r2SCAN+rVV10 run on tetragonal Cs2PdAuBr6 in I4/mmm, #139 finished: E_f = -1.06 eV atom⁻¹
r2SCAN+rVV10 run on monoclinic C6H7N3O in C2/c, #15 finished: E_f = -0.09 eV atom⁻¹
r2SCAN+rVV10 run on triclinic C19H17ClO2 in P-1, #2 finished: E_f = -0.12 eV atom⁻¹
r²SCAN run on tetragonal Ti2Ni2Sn in P42/mnm, #136 finished: E_f = -0.50 eV atom⁻¹
r²SCAN run on tetragonal La2Co3CuGe4 in P-4m2, #115 finished: E_f = -0.54 eV atom⁻¹
r²SCAN run on TiNi austenite finished: E_f = -0.33 eV atom⁻¹; vs experiment: formation enthalpy -67.7 kJ/mol (B2, 298.15 K, calorimetry)
r²SCAN run on cubic Ca3Ni4Sn4 in I-43m, #217 finished: E_f = -0.46 eV atom⁻¹
r2SCAN+U run on orthorhombic Rb3CoO4 in Imm2, #44 finished: E_f = -1.26 eV atom⁻¹
r²SCAN run on tetragonal Hf2Pd2In in P4/mbm, #127 finished: E_f = -0.68 eV atom⁻¹
r2SCAN+rVV10 run on C11H10Cl2N2 in Cc finished: E_f = -0.09 eV atom⁻¹
r²SCAN run on cubic Ni2ZnGa in Fm-3m, #225 finished: E_f = -0.33 eV atom⁻¹
r²SCAN run on monoclinic BaNiAu11 in C2/m, #12 finished: E_f = -0.20 eV atom⁻¹
r²SCAN run on orthorhombic YNiAl2 in Cmmm, #65 finished: E_f = -0.60 eV atom⁻¹
r²SCAN run on cubic ScHfRhPd in F-43m, #216 finished: E_f = -0.86 eV atom⁻¹
r2SCAN+rVV10 run on NaPbBiO3 in P21/m finished: E_f = -1.39 eV atom⁻¹
r²SCAN run on tetragonal Y2Rh5Sb2 in P4/mmm, #123 finished: E_f = -0.61 eV atom⁻¹
r²SCAN run on orthorhombic Pd2Pt7CuSb2 in Cmmm, #65 finished: E_f = -0.19 eV atom⁻¹
r²SCAN run on ZnBiP14 in Pnma finished: E_f = -0.03 eV atom⁻¹
r²SCAN run on monoclinic ScNi4 in C2/m, #12 finished: E_f = -0.33 eV atom⁻¹
r²SCAN run on trigonal AgMoTeO6 in P-31c, #163 finished: E_f = -1.25 eV atom⁻¹
r²SCAN run on cubic TiRhZn2 in F-43m, #216 finished: E_f = -0.45 eV atom⁻¹
r²SCAN run on Y3RuGa3Si2 in P-62m finished: E_f = -0.75 eV atom⁻¹
r²SCAN run on monoclinic Rb2Rh(CO3)2 in C2/m, #12 finished: E_f = -1.50 eV atom⁻¹
r²SCAN run on orthorhombic Sr3Al2Si2 in Immm, #71 finished: E_f = -0.48 eV atom⁻¹
r²SCAN run on orthorhombic ThNiSi3 in Cmmm, #65 finished: E_f = -0.65 eV atom⁻¹
r²SCAN run on monoclinic RuAs4 in P21/c, #14 finished: E_f = -0.21 eV atom⁻¹
r²SCAN run on monoclinic Na2CuHgF6 in P21/c, #14 finished: E_f = -2.22 eV atom⁻¹
r2SCAN+rVV10 run on C10H8F2O2 in P1 finished: E_f = -0.36 eV atom⁻¹
r²SCAN run on tetragonal Au14InSn in P4/mmm, #123 finished: E_f = -0.02 eV atom⁻¹
r2SCAN+rVV10 run on Rb2PuI2Cl4 in C2/m finished: E_f = -1.99 eV atom⁻¹
r²SCAN run on K2NaCeF8 in I-4m2 finished: E_f = -3.16 eV atom⁻¹
r²SCAN run on triclinic La3Ni2Ru4 in P-1, #2 finished: E_f = -0.21 eV atom⁻¹